Calculated properties

Calculations on Ga2AlP2Sb (P3m1) with DFT-PBE yield a formation energy from the elements of -0.27 eV atom⁻¹. With DFT (LDA), we obtain for AlGa7N8 (P3m1, no. 156) (remark: doubtful: it includes the strain energy of another functional's geometry) a formation energy from the elements of -0.83 eV atom⁻¹. Calculations on a nanosheet of HfTiSe2Te2 (P2/m, no. 10) (1L) with PBE+D3(BJ) yield a formation energy from the elements of -0.84 eV atom⁻¹. Calculations on GaAlGeO5 (Pc) with PBE+D3(BJ) (remark: doubtful: it includes the strain energy of another functional's geometry) yield a formation energy from the elements of -2.16 eV atom⁻¹.